Simulation summary

* methylated amorphous SiO2 (a model of SiOCH), with 2.8 Si-CH3 and 1.4 OH per nm², reaction [C2H3O2]* + MoO2Cl2 → Cl* + [C2H3O2]MoO2Cl at a full inhibitor layer of acetic acid (bound by AcOH + OH* → C2H3O2* + H2O; 0.7 per nm²), 1.45 nm² cell: optB88-vdW//r²SCAN+rVV10 (remark: not checked against measurements; an unconfirmed saddle; one patch of a glass that a learned potential made; the slab may have a lower form) TS energy relative to separated reactants 0.74 eV, activation barrier from the adsorbed state 1.36 eV
* bare Ru(0001), reaction RuO4 → RuO4* (between the inhibitors) at a full inhibitor layer of hexafluoroacetylacetone (enol) (bound by Hhfac → C5HO2F6* + ½ H2; 2.5 per nm²), 1.57 nm² cell: optB88-vdW//r²SCAN+rVV10 (remark: not checked against measurements; the top may be a constrained point on the way into the layer) TS energy relative to separated reactants 0.15 eV, activation barrier from the adsorbed state 0.54 eV
* a-HfO<sub>2</sub> (6.7 OH/nm²), reaction MoO2Cl2 → MoO2Cl* + Cl* at a full inhibitor layer of trimethoxy(propyl)silane (bound by Si(nPr)(OMe)3 + H* → SiC5H13O2* + CH4O; 2.5 per nm²), less one molecule per cell,, slab cell with a surface area of 1.19 nm²: ωB97M-V//r²SCAN+rVV10 (remark: not checked against measurements; from a constrained structure, not a true saddle; one patch of a glass that a learned potential made) TS energy relative to separated reactants -1.34 eV, activation barrier from the adsorbed state 0.19 eV, ΔE<sub>TS</sub>, inhibited minus uninhibited surface, each at its best site 0.27 eV
* a-Al<sub>2</sub>O<sub>3</sub> (7.2 OH/nm²), reaction O-H* + AlMe3 → O-AlMe2* + CH4 (AlMe3 = trimethylaluminium) at a full inhibitor layer of bis(dimethylamino)dimethylsilane (bound by SiMe2(NMe2)2 + H* → SiC4H12N* + C2H7N; 1.8 per nm²), less one molecule per cell,, slab cell with a surface area of 1.11 nm²: ωB97M-V//r²SCAN+rVV10 (remark: not checked against measurements; one patch of a glass that a learned potential made; the slab has a lower form) TS energy relative to separated reactants -0.90 eV, activation barrier from the adsorbed state 0.88 eV, ΔE<sub>TS</sub>, inhibited minus uninhibited surface, each at its best site 0.44 eV, ΔE<sub>rxn</sub> (separated reactants → adsorbed products) -3.06 eV, energy of the separated products relative to the separated reactants -2.77 eV